DFT results

r2SCAN run on Ti-substituted InGaZnO4 (R3m, 11.1% of the In sublattice, 1.4×10²¹ cm⁻³), crystal with Ga and Zn in separate layers, periodic array of neutral dopants, at the undoped r2SCAN lattice, no spin-orbit coupling (remark: not checked against measurements; its carriers are neither clearly free nor bound) finished: Ti contribution to the conduction band minimum = 1.4 %, exchange splitting of the conduction band minimum (minority minus majority spin) = 0.014 eV
r2SCAN run on Ti-substituted InGaZnO4 (R3m, 25% of the In sublattice, 3.1×10²¹ cm⁻³), crystal with Ga and Zn in separate layers, periodic array of neutral dopants, at the undoped r2SCAN lattice, no spin-orbit coupling (remark: not checked against measurements; dopant states pin the Fermi level, so the carrier count is an estimate) finished: Ti contribution to the conduction band minimum = 3.6 %, exchange splitting of the conduction band minimum (minority minus majority spin) = 0.037 eV